Q: What does HSE12s give for MoW5Co2 (P-4m2) (remark: doubtful)?
A: The mixing enthalpy with respect to Pm-3n Mo3Co and Pm-3n W3Co is -3.231 meV/atom.